Simulation summary

Crystal & Space group & Theory & Result \\
\hline
Cs4SBrF & P21/m & r²SCAN+rVV10 & b-axis hole mass m$_h$,b 12 mₑ; m$_h$* (∥ a) 27 mₑ \\
C$_6$H$_4$CsNO$_3$ & P2$_1$/c & r²SCAN+rVV10 & b-axis hole mass m$_h$,b 7.2 mₑ; hole effective mass m$_h$* at 9° from the (001) normal 29 mₑ; effective mass of holes at 9° to the a-axis 47 mₑ \\
BaPbAl$_4$O$_8$ & Imm2 & r2SCAN & m$_h$* (∥ a) 5.5 mₑ; b-axis hole mass m$_h$,b 5.6 mₑ; hole effective mass along the c axis 6.5 mₑ \\
C$_5$H$_{10}$N$_2$O$_2$ & P2$_1$/c & r²SCAN+rVV10 & hole effective mass m$_h$* at 6° from the (001) normal 1.9 mₑ; b-axis hole mass m$_h$,b 13 mₑ; effective mass of holes at 6° to the a-axis 31 mₑ \\
Tl$_3$Pr$_2$NdTe$_6$ & C2/m & r²SCAN+rVV10 & effective mass of holes along c* 0.20 mₑ; b-axis hole mass m$_h$,b 0.24 mₑ; m$_h$* (∥ a) 0.24 mₑ \\
RbHg2RuBr8 & P-1 & r²SCAN+rVV10 & effective mass of holes at 2° to the a-axis 1.2 mₑ; m$_h$* (4° from c) 21 mₑ; hole mass 2° off the (010) normal 50 mₑ \\
Y$_2$Te$_3$ & P2$_1$/m & r²SCAN+rVV10 & effective mass of holes at 23° to the a-axis 0.31 mₑ; m$_h$* at 4° from [101] 1.0 mₑ; b-axis hole mass m$_h$,b 1.5 mₑ \\
CsTl$_2$SeF & P2$_1$/m & r²SCAN+rVV10 & b-axis hole mass m$_h$,b 0.29 mₑ; m$_h$* (∥ a) 0.38 mₑ; effective mass of holes along c* 11 mₑ \\